Computed values

Within rev-vdW-DF2, Cs2RbYF6 (Fm-3m) is found to have an average electron effective mass of 0.46 m0.